AsGa6In2P7 [Cm], neutral vacant Ga site (Va_Ga) (site 2 of 4), 32-atom supercell, referenced to the pure elements / vdW-DF3-opt1 (remark: doubtful: it includes the strain energy of another functional's geometry) / E_f 3.5 eV
Si10VW4 [Fmmm], neutral vacant Si site (Va_Si) (next to 5 Si, 1 V and 4 W), 45-atom supercell, referenced to the pure elements / r2SCAN+rVV10+SOC (remark: doubtful: it includes the strain energy of another functional's geometry) / E_f 2.9 eV